Computed values

Task: estimate the DFT-r2SCAN result for a neutral Ru vacancy in hcp Ru [P63/mmc] (Ru-rich).
Answer: unrelaxed defect formation energy 2.89 eV and change in total magnetic moment 0.0 μ_B

Q: What does DFT-r2SCAN give for a neutral vacant oxygen site in Lu₄Hf₃O₁₂ [P1̄, No. 2] (Wyckoff 2i, x = 0.17, y = 0.43, z = 0.57, oxygen-rich growth)?
A: The unrelaxed defect formation energy is 6.86 eV and the change in total magnetic moment is 0.0 μ_B.

Q: What does DFT-r2SCAN give for a neutral vacant nitrogen site in Ba₃SrN₂F₂ [Cm, No. 8] (Wyckoff 2a, (x, y, z) = (0.61, 0, 0.87), N-rich chemical potentials)?
A: The unrelaxed defect formation energy is 2.99 eV.

Task: estimate the DFT-r2SCAN result for a neutral vacant bismuth site in TiBi₂ [Fddd, No. 70] (Wyckoff site 16f, x = 0.12, y = 0.29, z = 0.12, Bi-rich chemical potential).
Answer: unrelaxed defect formation energy 1.86 eV and change in total magnetic moment 0.0 μ_B